Compound, Case, Method, Result
exchange reaction TaBr5(g) + SiCl4(g) → TaBr4Cl(g) + SiBrCl3(g), -, ωB97X-D3(BJ), "r_Ta–Cl (new bond in product 1) 2.31 Å; Mayer bond order of the new Ta-Cl bond in the first product 1.17; Hirshfeld partial charge on the Ta atom of the first product 0.50 e; Si-Br distance (new bond, second product) 2.18 Å; MBO of the newly formed Si–Br bond in product 2 1.25; Hirshfeld atomic charge of Si in the second reaction product 0.32 e"
gas-phase silyl-transfer TS leading from the reactants Ta(CH3)3Cl2 and SiH4 to the products Ta(SiH3)(CH3)3Cl and HCl, on the singlet surface, ωB97X-D3(BJ), breaking Ta–Cl bond length 3.23 Å; breaking-bond Ta-Cl MBO 0.22; breaking H–Si bond length 2.17 Å; breaking-bond H-Si MBO 0.07; d(Ta–Si) of the forming bond 2.61 Å; Mayer bond order of the forming Ta-Si bond 0.97
gaseous TaCl3(NH2), name: amidotrichlorotantalum, ωB97X-D3(BJ), Ta–Cl distance (center to ligand) 2.299 Å; R_Ta–N 1.944 Å; minimum Cl-Ta-Cl angle 107 °; largest Cl–Ta–Cl bond angle 120 °; smallest ∠(Cl–Ta–N) 104 °; θ_max(Cl–Ta–N) 114 °
TaCl4I···AlClI2 product complex formed by gas-phase ligand exchange between TaCl5 and AlI3, 2S+1 = 1, ωB97X-D3(BJ), d(Ta–Cl) for the bond broken by the reaction 2.57 Å; Mayer bond order of the Ta–Cl bond broken in the reaction 0.54; d(Al–I) for the bond broken by the reaction 4.06 Å; Mayer bond order of the Al–I bond broken in the reaction 0.00; r_Ta–I (bond formed during the reaction) 2.64 Å; Ta-I MBO (bond formed on reaction) 1.34
gas-phase abstraction pathway from Ta(CH3)3Cl2 + H to Ta(CH3)3Cl + HCl, -, ωB97X-D3(BJ), length of the reacting Ta–Cl bond in the first reactant 2.33 Å; Mayer bond order of the reacting Ta-Cl bond in the first reactant 1.11; Hirshfeld charge q_Ta in reactant 1 0.68 e
silylation channel of the gas-phase TaCl5 + Si2Cl6 reaction leading to Ta(SiCl3)Cl4 + SiCl4, -, ωB97X-D3(BJ), "length of the reacting Ta–Cl bond in the first reactant 2.27 Å; Mayer bond order of the reacting Ta-Cl bond in the first reactant 1.22; Hirshfeld charge q_Ta in reactant 1 0.61 e; second-reactant Si-Si bond length for the bond that reacts 2.31 Å; Mayer bond order of the reacting Si–Si bond in the second reactant 0.90; Si Hirshfeld charge (reaction site, second reactant) 0.24 e"
exchange reaction Ta(CH3)3Cl2(g) + SiH2Cl2(g) → Ta(CH3)2Cl3(g) + SiH2ClCH3(g), -, ωB97X-D3(BJ), "r_Ta–Cl (new bond in product 1) 2.32 Å; Mayer bond order of the new Ta-Cl bond in the first product 1.13; Hirshfeld partial charge on the Ta atom of the first product 0.65 e; Si-C distance (new bond, second product) 1.86 Å; MBO of the newly formed Si–C bond in product 2 1.13; Hirshfeld atomic charge of Si in the second reaction product 0.35 e"